rev-vdW-DF2 run on acac adsorbed on Al/Ru-terminated RuAl(110), acac: acetylacetonate finished: adsorbate net charge from Bader charge analysis = -1.65 e, work function shift on adsorption at 1 adsorbate per 1.01 nm² = -0.55 eV, maximum harmonic vibrational wavenumber of the adsorbate = 3034 cm-1
transition-state theory with Eckart tunneling on ωB97M-V//ωB97X-D3(BJ) run on abstraction reaction RuH2(PF3)4 + H → RuH(PF3)4 + H2 in the gas phase (remark: not checked against measurements) finished: log10 rate constant (cm3 molecule-1 s-1, 100 °C, high-P limit) = -11.2, log10 rate constant (cm3 molecule-1 s-1, 200 °C, high-P limit) = -11.0, log10 rate constant (cm3 molecule-1 s-1, 300 °C, high-P limit) = -10.8, log10 rate constant (cm3 molecule-1 s-1, 400 °C, high-P limit) = -10.7